First-principles data

At the HSE06 on r2SCAN geometries level, an O atom (bonded to 3 Ga; 3.80 Å from the defect) at interstitial H (charge -1; as a hydroxyl; nearest metals Zn at 2.3 Å, Ga at 2.4 Å, Zn at 2.9 Å, Ga at 2.9 Å and Ga at 3.1 Å) in a-GaZnO (Ga:Zn = 2:1) (remark: such values missed their lab check; a learned potential made the glass; metals trap two of the electrons; includes a lasting rearrangement of the glass) shows a quadrupole coupling C_Q of ¹⁷O of 6.12 MHz.